Computed values

4H polytype of SiC (P6₃mc) with vanadium substituted for 2.78% of its silicon atoms (1.3×10²¹ dopants per cm³), charge-neutral periodic doping, quasicubic site bonded to 4 carbon atoms, cell fixed to the undoped r2SCAN lattice, dopant site symmetry m, no spin-orbit interaction by r²SCAN (remark: not checked against measurements; another form is close in energy, and other methods may prefer it) → mean energy of the majority-spin V d level in the conduction band relative to the VBM 2.95 eV, lower band edge of the majority-channel V d resonance in the conduction band with respect to the VBM 2.41 eV, top of the spin-majority V d-derived band in the CB, measured from the VBM 3.72 eV, occupancy of the V d level in the conduction band, majority spin 0.0 %, share on V of the majority-spin V d level in the conduction band 48 %